[HSE06-D3(BJ)//r2SCAN+rVV10] amorphous SiO2 with 4.1 OH per nm², reaction O-H* + Mo(NtBu)2(NMe2)2 → O-Mo(NtBu)2(NMe2)* + HNMe2 (Mo(NtBu)2(NMe2)2 = bis(tert-butylimido)bis(dimethylamido)molybdenum) at a full inhibitor layer of acetic acid (bound by AcOH + OH* → C2H3O2* + H2O; 3.4 per nm²), less one molecule per cell,, 1.45 nm² cell (remark: not checked against measurements; one patch of a glass that a learned potential made; the separated products may be too high; the slab has a lower form): reaction energy including product desorption, relative to the separated reactants = -1.02 eV